First-principles data

We ran r2SCAN+rVV10 on a surface Ti atom (bonded to 8 Si, and to Si of the adsorbate; level with the adsorbate-free surface's top heavy atom; one of 2 alike) beside reacted SiI4 (split into Si (on Si and Ti) and 4 × I (on Ti)) on pristine (001) facet of C54-type TiSi2 (surface concentration Γ = 0.64 nm⁻²) (remark: the thin slab distorts; the surface is metastable, as it has a lower form; other products may be lower) and found that its minimum bond distance r_min(Ti–Si) is 2.54 Å, its longest Ti–Si bond length is 2.89 Å and its surface–adsorbate Ti–Si bond length is 2.86 Å.